DFT results

hexagonal Pt$_{2}$Te (No. 194) by vdW-DF-cx -> DOS near E$_{F}$ (about ±0.2 eV) 0.485 states/eV per atom
Cu3Ge (I4/mmm) by vdW-DF-cx -> DOS near E$_{F}$ (about ±0.2 eV) 0.267 states/eV per atom, average electron speed at the Fermi level 8.387 10⁵ m/s
A15 V3Au (Pm-3n), +1.6% biaxial strain in the (110) plane by HSE06 -> DOS near E$_{F}$ (about ±0.2 eV) 0.778 states/eV per atom, strain energy E$_{s}$ 8.434 meV per atom, average in-plane stress (σ$_{xx}$ + σ$_{yy}$)/2 (tensile > 0) 5.912 GPa
monoclinic W$_{2}$NbMo$_{5}$ (No. 12) by optB86b-vdW -> DOS near E$_{F}$ (about ±0.2 eV) 0.541 states/eV per atom
orthorhombic WTaNbMo$_{3}$ (No. 35) by r2SCAN+rVV10 -> DOS near E$_{F}$ (about ±0.2 eV) 0.496 states/eV per atom, direction-averaged Drude plasma frequency 7.035 eV, direction-averaged resistivity scaling figure of merit (ρ$_{0λ}$) 8.493 10⁻¹⁶ Ω m²
fcc Pt, +1% uniaxial strain along [001] by SCAN -> DOS near E$_{F}$ (about ±0.2 eV) 1.610 states/eV per atom, average electron speed at the Fermi level 4.725 10⁵ m/s, direction-averaged Drude plasma frequency 9.306 eV, in-plane Drude plasma frequency 9.318 eV, c-axis Drude plasma frequency 9.283 eV, direction-averaged resistivity scaling figure of merit (ρ$_{0λ}$) 3.464 10⁻¹⁶ Ω m² [lab value: unstrained Pt (Fm-3m): plasma energy = 6.6 eV (300 K, infrared Drude fit)]
hexagonal TaNbCN (No. 187) by TPSS -> DOS near E$_{F}$ (about ±0.2 eV) 0.521 states/eV per atom
SrAu3Zn2 (P6/mmm) by r2SCAN -> DOS near E$_{F}$ (about ±0.2 eV) 0.365 states/eV per atom, direction-averaged Drude plasma frequency 6.874 eV, in-plane Drude plasma frequency 5.544 eV, c-axis Drude plasma frequency 8.960 eV, direction-averaged resistivity scaling figure of merit (ρ$_{0λ}$) 11.47 10⁻¹⁶ Ω m², ρλ perpendicular to the c-axis 16.09 10⁻¹⁶ Ω m²
Zr2W3Al (R-3m) by HSE06 -> DOS near E$_{F}$ (about ±0.2 eV) 0.808 states/eV per atom
tetragonal HfRh$_{2}$Cu (No. 123) by PBEsol+SOC -> DOS near E$_{F}$ (about ±0.2 eV) 0.901 states/eV per atom
Nb2MoRu4Ir (P4/mmm) by BEEF-vdW -> DOS near E$_{F}$ (about ±0.2 eV) 1.126 states/eV per atom
orthorhombic ordered Mo$_{0.25}$W$_{0.75}$N (No. 38) by LDA -> DOS near E$_{F}$ (about ±0.2 eV) 0.503 states/eV per atom